{"formula": "SrMg4Zn", "sg": "Pmma", "case": "neutral Mg on the Sr site (MgSr), supercell size: 48 atoms, reference: pure elements", "xc": "PET-MAD-S 1.6 (machine-learned potential)", "defect formation energy [eV]": 1.1}
{"formula": "SrMgPdSi2", "sg": "I-4m2", "case": "neutral Pd vacancy, 25-atom cell, from the pure elements", "xc": "r2SCAN", "defect formation energy [eV]": 2.2}
{"formula": "Zr2PdSb3", "sg": "P-4m2", "case": "neutral missing Pd atom (VPd), supercell size: 24 atoms, reference: pure elements", "xc": "r2SCAN", "defect formation energy [eV]": 1.1}
{"formula": "MgZn6Se5Te2", "sg": "R3m", "case": "neutral missing Se atom (VSe) (site 4 of 5), supercell size: 42 atoms, reference: pure elements", "xc": "PBEsol", "defect formation energy [eV]": 3.5}
{"formula": "MgPb2SnS4", "sg": "P-1", "case": "neutral missing Pb atom (VPb), supercell size: 32 atoms, reference: pure elements", "xc": "r2SCAN", "defect formation energy [eV]": 1.1}
{"formula": "Cd6Se5Te", "sg": "Pmm2", "case": "neutral interstitial O atom (O_i), supercell size: 24 atoms, reference: pure elements", "xc": "TM", "remark": "doubtful: it includes the strain energy of another functional's geometry", "defect formation energy [eV]": -0.3}
{"formula": "BaSnO3", "sg": "R-3", "case": "neutral missing Ba atom (VBa), supercell size: 40 atoms, reference: pure elements", "xc": "LDA", "remark": "doubtful: it includes the strain energy of another functional's geometry", "defect formation energy [eV]": 8.6}
{"formula": "Nb2Rh3Zn", "sg": "P4/mmm", "case": "neutral missing Nb atom (VNb), supercell size: 24 atoms, reference: pure elements", "xc": "PBEsol", "defect formation energy [eV]": 2.3}
{"formula": "Zn3Al2Sn3N8", "sg": "Pm", "case": "neutral missing Al atom (VAl) (site 2 of 2), supercell size: 32 atoms, reference: pure elements", "xc": "LDA", "remark": "doubtful: it includes the strain energy of another functional's geometry", "defect formation energy [eV]": 6.5}
{"formula": "H8CdCuO4Cl4", "sg": "P-1", "case": "neutral Cd self-interstitial (Cd_i), supercell size: 36 atoms, reference: pure elements", "xc": "SOGGA11", "remark": "doubtful: it includes the strain energy of another functional's geometry", "defect formation energy [eV]": -0.2}
{"formula": "Zr4NbCN4", "sg": "Cm", "case": "neutral Zr vacancy (site 1 of 4), 30-atom cell, from the pure elements", "xc": "PET-MAD-S 1.6 (machine-learned potential)", "defect formation energy [eV]": 2.8}
{"formula": "Sr2Au3Bi", "sg": "Fmmm", "case": "neutral Au vacancy (site 1 of 2), 36-atom cell, from the pure elements", "xc": "r2SCAN", "defect formation energy [eV]": 1.0}